V2MoO5 in P2/c was studied in r2SCAN+U, where its signed distance to the hull of all other phases (positive above) equals 55 meV atom⁻¹.